Calculated properties

## Zr2Co2In (P4/mbm), (100) surface, ending in Zr over Co
r2SCAN results
local moment on the cobalt atoms nearest the surface: 1.53 μB

## FeVO4·H2O(010) surface (P-1, No. 2), top layer H (out of OH), then O, H, O (out of OH) and Fe
r2SCAN+U results
local moment on the iron atoms nearest the surface: 3.86 μB

## AgAsF7(001) surface (Pnma, No. 62), top layer 2 F, then F, As (out of AsF2), F, 2 F (out of AsF2) and F
r2SCAN results
remark: The electron affinity lies outside the usual range, so it may be wrong
local moment on the silver atoms nearest the surface: 0.46 μB

## Ru2O5(100) surface (C2/c, No. 15), top layer a half layer of O, then O and Ru
r2SCAN results
local moment on the ruthenium atoms nearest the surface: 0.71 μB

## 6H-perovskite Ru2BiBa3O9(010) surface, top layer a half layer of Ba2Bi2, then O
r2SCAN results
local moment on the ruthenium atoms nearest the surface: 1.27 μB

## Co(VO)2(PO4)2 (P21/c), (10-1) surface, ending in V over 2 O
r2SCAN+U results
local moment on the vanadium atoms nearest the surface: 0.66 μB
local moment on the cobalt atoms nearest the surface: 2.51 μB

## ordered Ba0.5Ca0.5CoF4(110) surface (P-1, No. 2), top layer 2 F, then F
r2SCAN+U results
local moment on the cobalt atoms nearest the surface: 2.56 μB

## IrBiO4(100) surface (P21/c, No. 14), top layer O, then Bi
r2SCAN results
local moment on the iridium atoms nearest the surface: 0.61 μB

## Pt2Ni5(001) surface (C2/m, No. 12), top layer a half layer of Ni, then Pt
r2SCAN results
local moment on the nickel atoms nearest the surface: 0.98 μB
local moment on the platinum atoms nearest the surface: 0.39 μB

## Co3Cr4P6O24(010) surface (P-1, No. 2), top layer CrO3, then P
r2SCAN+U results
local moment on the chromium atoms nearest the surface: 2.31 μB
local moment on the cobalt atoms nearest the surface: 2.54 μB

## SrZnCrP2O8(001) surface (P-1, No. 2), top layer Sr, then O
r2SCAN+U results
local moment on the chromium atoms nearest the surface: 3.06 μB

## fluorite EuF2(110) surface, top layer a half layer of EuF2, then EuF2
r2SCAN results
local moment on the europium atoms nearest the surface: 6.74 μB